Simulation summary

Crystal, Symmetry, Theory, Shear modulus [GPa], Young's modulus [GPa]
hexagonal Al5Ca, "P6/mmm, hexagonal", DFT-r2SCAN, 32, 83
LaBiO4, C2/c, DFT-r2SCAN, 53, 138
rhombohedral AsSb2Te, "R-3m, rhombohedral", r2SCAN+rVV10, 15, 43
tetragonal BiLa2Te, "I41/amd, tetragonal", DFT-r2SCAN, 29, 75